When Nb3WMo4 (P4/mmm) is calculated with WC, the electronic DOS in a window of about ±0.2 eV centered on the Fermi energy is 0.547 states/eV per atom. When TiMo2S5Se (P3m1) is calculated with r2SCAN+D3(BJ), the electronic DOS in a window of about ±0.2 eV centered on the Fermi energy is 0.202 states/eV per atom. We ran MS-PBEl on Ta5W (P4/mmm) and found that its electronic DOS in a window of about ±0.2 eV centered on the Fermi energy is 1.119 states/eV per atom. We ran r2SCAN+D3(BJ)+SOC on Mo₂C (Pnnm) and found that its electronic DOS in a window of about ±0.2 eV centered on the Fermi energy is 0.542 states/eV per atom.